DFT results

Compound & Space group & System & Functional & Remark & Result \\
\hline
RbTiBr$_{3}$ (rubidium titanium bromide) & P6$_{3}$/mmc & -0.8% (11$\bar{2}$0) biaxial strain & HSE06 & doubtful: the k-mesh, or the interpolation on it, may be too coarse & largest local magnetic moment (spin contribution) 0.761 μ_B \\
CsNa$_{2}$Bi intermetallic & Fm$\bar{3}$m & constrained to the CsNa$_{2}$Sb lattice & HSEsol & - & calculated E$_{g}$ (direct) 0.792 eV; hole effective mass (harmonic mean over directions) 0.157 m0 \\
YPdGa intermetallic & P$\bar{6}$2m & - & AM05 & - & calculated band gap 0.00 eV \\
C$_{2}$H$_{4}$N$_{4}$ & P2$_{1}$/c & at 1 GPa & HSEsol & - & calculated band gap 6.15 eV \\
Pb$_{2}$CdBr$_{6}$ (lead cadmium bromide) & P$\bar{3}$1m & -0.5% uniaxial deformation along [11$\bar{2}$0] & LDA & - & V/N 29.9 Å^3/atom \\
NaPbHfNbO$_{6}$ & F$\bar{4}$3m & - & GW (G0W0@PBE) & - & calculated band gap 3.49 eV \\
triiodoborane & P6$_{3}$/m & at 8 GPa & r²SCAN+D3(BJ) & - & hole effective mass (harmonic mean over directions) 0.537 m0 \\
Mn$_{2}$Co$_{3}$Pt$_{4}$Ni$_{3}$ intermetallic & P2/m & +1.5% (001) biaxial strain & PBEsol & - & maximum first-shell bond length around nickel 2.739 Å; strain along the (001) plane normal -1.939 % \\
RuAg$_{2}$Cu$_{3}$ intermetallic & P3m1 & +2.4% (0001) biaxial strain & vdW-DF-C09 & doubtful & largest local magnetic moment (spin contribution) 0.554 μ_B \\
Zn$_{7}$S$_{3}$Se$_{4}$ & Imm2 & -0.5% (001) biaxial strain & PBEsol & - & V/N 20.9 Å^3/atom \\
HfPt$_{2}$Se$_{5}$Te & P3m1 & +1.5% (0001) biaxial strain & r²SCAN+rVV10 & doubtful: the average over energy may be far from the value at the Fermi level itself, and can even change the other way & density of states N(E) averaged over approximately E$_{F}$ ± 0.2 eV 0.105 states/eV per atom \\
Ir$_{2}$CdGa intermetallic & Fm$\bar{3}$m & - & LDA & - & density of states N(E) averaged over approximately E$_{F}$ ± 0.2 eV 0.277 states/eV per atom; average v$_{F}$ 8.533 10⁵ m/s; Hill-averaged shear modulus G$_{H}$ 63.57 GPa; E$_{VRH}$ 175.0 GPa; elastic constant C$_{11}$ 312.3 GPa; elastic constant C$_{12}$ 198.5 GPa \\